First-principles data

Calculations on the (010) surface of SrMnZrN3 (P21/m) (9.9 Å film) with DFT-r2SCAN (remark: doubtful) yield a surface energy of 1.47 J/m².
With DFT-HSE06, we obtain for Y3PdAg2(11-20) surface (No. 164) (10.0 Å film) (remark: doubtful: it includes the strain energy of another functional's geometry) a surface energy of 1.01 J/m².
As measured, VO2 (P21/c) has a work function of 4.81 eV. Calculations on rutile VO2(110) surface (9.6 Å film) with DFT-HSE06 yield a work function of 6.10 eV.
Calculations on BaSr4Ca8 (No. 12) with OFR2 (remark: doubtful: it includes the strain energy of another functional's geometry) yield a formation energy of 0.02 eV per atom.
With DFT-PBEsol, we obtain for a Mo-for-Nb substitution (Mo_{Nb}) in Ta4NbCN4 (No. 156) (1 in 4) a substitution energy of 0.36 eV.
Calculations on a (010)-oriented surface of blossite (Cu2V2O7) (5.1 Å film) with DFT-HSE06 (remark: not the ground state) yield a surface energy of 0.36 J/m².
With PET-OMat-S (machine-learned potential), we obtain for VNbO4 (No. 60) (remark: without LO-TO splitting) a highest zone-center phonon frequency of 767 cm⁻¹.
Calculations on Y substituting for La (11-fold site) in La5Ni5Cu2 (C2/m) (1 in 15) with PET-MAD-S 1.6 (machine-learned potential) yield a substitution energy of -0.21 eV.